First-principles data

LiCe2OsO6 (space group P21/c) was studied in SevenNet-0 (machine-learned potential), where its volume equals 12.1 Å³ per atom.

cubic perovskite SrFeO3 (spins parallel) was studied in MS-B86bl, where its volume equals 11.5 Å³ per atom.